Within r2SCAN+rVV10, a neutral Nb vacancy in NbPdBe7 (R-3m) (Nb-rich) is found to have an energy of formation of 2.6 eV.
Within r2SCAN+rVV10, the (101) surface of Li3TlTiSe4 (Pnma) is found to have a VBM depth below vacuum of 5.2 eV.
Sr2Bi2O7 (Imma, No. 74) was studied in HSE06, where its total magnetic moment per atom equals 0.0 μB per atom.
Within r2SCAN, half-Heusler HfPtGe is found to have a theoretical density of 12.82 g/cm³ and a cohesive energy of 6.38 eV atom⁻¹.
a (010)-oriented Ni3OsAs4Se4 surface (P1, No. 1) (non-spin-polarized) was studied in r2SCAN, where its γ_surf equals 0.7 J m-2.
Ti9GeS16 (P-3m1, No. 164) was studied in r2SCAN, where its shear modulus of elasticity equals 42 GPa and its modulus of elasticity equals 101 GPa.
Within r2SCAN+rVV10, K2AgNbS4 (Fddd, No. 70) is found to have an energy of the next band above the CBM at the same k-point, relative to the CBM of 0.10 eV, a smallest energy separation to the next band among states near the valence band maximum of 0.41 eV, a lowest hole effective mass in any crystal direction of 0.93 m_0, a highest hole effective mass in any crystal direction of 4.31 m_0, an absolute VBM offset between spin channels of 0.00 eV and an energy separation between the highest and second-highest valence bands at the VBM k-point of 0.52 eV.
Within r2SCAN+U, WO2 (Pbcn) is found to have a bulk elastic modulus of 243 GPa.
CuInSe2 (P4/m, No. 83) was studied in r2SCAN+rVV10, where its total magnetic moment per atom equals 0.0 μB per atom.
ordered CsTa0.5Nb0.5N2 (I-4, No. 82) was studied in r2SCAN, where its calculated electronic band gap equals 2.3 eV.
Within HSE06, CaB2C2 (I4/mcm, No. 140) is found to have a calculated smallest valence-to-conduction band separation at the same k-point of 1.66 eV.
a (110)-oriented CuAlBPN4 surface (I-4, No. 82) was studied in r2SCAN+rVV10 (remark: may be polar), where its γ_surf equals 2.5 J m-2.
Within r2SCAN, KZr18C9Br18 (P-3m1, No. 164) is found to have a theoretical density of 4.87 g/cm³, a signed distance to the hull of all other phases (positive above) of 10 meV atom⁻¹, a cohesive energy of 5.69 eV atom⁻¹ and a total DOS at the Fermi energy of 0.37 per eV per atom.
Within r2SCAN+rVV10, Ag6Be3Sn2MoTe11Cl (Cm) is found to have a theoretical density of 5.81 g/cm³, a signed distance to the hull of all other phases (positive above) of 180 meV atom⁻¹ and a cohesive energy of 3.15 eV atom⁻¹.
The (100) surface of CsRbC2O4 (P21/c) was studied in r2SCAN+rVV10, where its γ_surf equals 0.3 J m-2.
Cu16ZnGa6ZrB8S32 (C2, No. 5) was studied in r2SCANh, where its calculated electronic band gap equals 1.7 eV.
Within r2SCAN+rVV10, NaIn7Sb7 (P-3m1, No. 164) is found to have a total magnetic moment per atom of 0.0 μB per atom.
a (100)-oriented Mn5Co6Si surface (Immm, No. 71) was studied in r2SCAN, where its γ_surf equals 2.4 J m-2.
Within r2SCAN+rVV10, MoTeSe (C2/m, No. 12) is found to have a shear modulus of elasticity of 23 GPa and a modulus of elasticity of 59 GPa.
Mn2FeN3 (C2/c, No. 15) was studied in r2SCAN, where its maximum magnetic moment on an individual atom equals 3.30 μ_B, its magnetisation μ0M equals 0.00 T and its energy advantage of parallel spin alignment over the best alternative arrangement equals -259 meV per magnetic atom.
a (02-21)-oriented Ba4CuZn3Si19 surface (R3c, No. 161) was studied in r2SCAN, where its γ_surf equals 0.9 J m-2.
Within r2SCAN+U+rVV10, Ba2NiF6 (P-3m1) is found to have a theoretical density of 5.86 g/cm³ and a signed distance to the hull of all other phases (positive above) of -22 meV atom⁻¹.
Within r2SCAN, the (100) surface of Zr26N27 (Fm-3m) is found to have a γ_surf of 1.5 J m-2.
The (391) surface of Cr2GeO6 (Cmmm) was studied in r2SCAN, where its γ_surf equals 1.2 J m-2.